Simulation summary

compound; case; theory; result
gaseous Ti(SH)4; -; PBE0-D3(BJ); "distance from the central Ti to the ligand S atom 2.269 Å; IAO atomic charge at the Ti center 1.05 e; QTAIM charge on the central Ti 1.86 e"
gaseous Ti(SH)3⁺; singlet, cation of: tris(sulfanyl)titanium; ωB97X-D3(BJ); "distance between the central Ti atom and a coordinating S atom 2.192 Å; smallest ∠(S–Ti–S) 112 degrees; maximum S-Ti-S angle 113 degrees"
gaseous TiS⁺; doublet, cation of: titanium monosulfide; ωB97X-D3(BJ); distance between the titanium and sulfur atoms 2.003 Å